Calculations on Sn on Ga's site with added H near the interface of amorphous Al2O3 on β-Ga2O3(-201) (0.5 Å into β-Ga<sub>2</sub>O<sub>3</sub> from interface 1) with r2SCAN (remark: one site in one model; not checked against measurements) yield a passivation reaction energy (negative if exothermic) exchanging atoms with H2 molecules (Fermi level at mid-gap of β-Ga2O3) of -0.55 eV.